KMoNaO4 (Pnma, no. 62) was studied in r²SCAN, where its self-trapped electron level depth equals 2.13 eV, its stabilization energy due to electron self-trapping equals 0.96 eV and its Mo-centered electron polaron level depth equals 2.13 eV. Within r²SCAN, K3VMo3O13·2H2O (C2/m, no. 12) is found to have a self-trapped electron level depth of 1.96 eV, a stabilization energy due to electron self-trapping of 0.94 eV and a V-centered electron polaron level depth of 1.96 eV. Within r²SCAN, scheelite ErO4V is found to have a self-trapped electron level depth of 1.39 eV, a stabilization energy due to electron self-trapping of 0.56 eV and a V-centered electron polaron level depth of 1.39 eV. Within r²SCAN, MgO6Pb2W (Pnma, no. 62) is found to have a self-trapped electron level depth of 1.25 eV, a stabilization energy due to electron self-trapping of 0.44 eV and a W-centered electron polaron level depth of 1.25 eV. Within r²SCAN, Cl3La3O6W (P6_3/m, no. 176) is found to have a self-trapped electron level depth of 1.33 eV, a stabilization energy due to electron self-trapping of 0.60 eV and a W-centered electron polaron level depth of 1.33 eV. Within r²SCAN, BrO4WY (C2/m, no. 12) is found to have a self-trapped electron level depth of 1.99 eV, a stabilization energy due to electron self-trapping of 0.72 eV and a W-centered electron polaron level depth of 1.99 eV. Within r²SCAN, KO3V (Pbcm, no. 57) is found to have a self-trapped electron level depth of 1.68 eV, a stabilization energy due to electron self-trapping of 0.69 eV and a V-centered electron polaron level depth of 1.68 eV. Within r²SCAN, Hg2Mo2O7 (P2/c) is found to have a self-trapped electron level depth of 1.01 eV, a stabilization energy due to electron self-trapping of 0.33 eV and a Mo-centered electron polaron level depth of 1.01 eV. Within r²SCAN, NaYTiO4 (Pbcm) is found to have a self-trapped electron level depth of 0.93 eV, a stabilization energy due to electron self-trapping of 0.23 eV and a Ti-centered electron polaron level depth of 0.93 eV.